First-principles data

formula & symmetry & case & functional & surface formation energy [J/m²] \\
\hline
TaNaTe$_2$ & P6$_3$/mmc & (10$\bar{1}$1) slab & r2SCAN meta-GGA & 0.38 \\